Computed values

SrMnZnAs [#129] / HSE06 hybrid DFT (remark: doubtful; without LO-TO splitting) / top optical phonon 229 cm-1
Al4BN4As [#160] / MACE-MPA-0 (machine-learned potential) (remark: without LO-TO splitting) / top optical phonon 800 cm-1
La2AgAs2O [C2/m] / SevenNet-0 (machine-learned potential) (remark: doubtful: it relaxed to a cell whose proportions differ from the given one's by over 8%; without LO-TO splitting) / top optical phonon 357 cm-1
Hf4Ta4MnFe7 [#215] / SevenNet-l3i5 (machine-learned potential) (remark: without LO-TO splitting) / top optical phonon 253 cm-1
L12 TiPd3, +2.4% biaxial strain in the (111) plane, other dimensions held / DFT (PBEsol) (remark: without LO-TO splitting) / top optical phonon 202 cm-1
Mg3WPd12 [#123] / EAM (force field) (remark: without LO-TO splitting) / top optical phonon 340 cm-1
Zr7W6O30 [P3], on the lattice of Ti7W6O30 / r2SCAN meta-GGA (remark: without LO-TO splitting) / top optical phonon 969 cm-1
TiMoCN [P4/mmm], on the lattice of TiZrCN / DFT (PBEsol) (remark: without LO-TO splitting) / top optical phonon 477 cm-1
La5BiSe4 [#87] / PET-OMat-S (machine-learned potential) (remark: without LO-TO splitting) / top optical phonon 168 cm-1
Hf2PtNiSi2 [R3m] / DFT (PBEsol) (remark: without LO-TO splitting) / top optical phonon 316 cm-1
ScAl6BSb8 [#156] / SevenNet-l3i5 (machine-learned potential) (remark: without LO-TO splitting) / top optical phonon 474 cm-1
Ni8Al [I4/mmm] / MACE-MPA-0 (machine-learned potential) (remark: without LO-TO splitting) / top optical phonon 301 cm-1
SrIn2CdCl6 [#146] / PET-OMAD-S (machine-learned potential) (remark: without LO-TO splitting) / top optical phonon 256 cm-1
Y3PBi2 [P-3m1] / SevenNet-0 (machine-learned potential) (remark: without LO-TO splitting) / top optical phonon 263 cm-1
Nb3Au4 [#139] / MACE-MPA-0 (machine-learned potential) (remark: without LO-TO splitting) / top optical phonon 161 cm-1
Mn5Fe2Ni7 [P4/mmm] / SevenNet-l3i5 (machine-learned potential) (remark: without LO-TO splitting) / top optical phonon 248 cm-1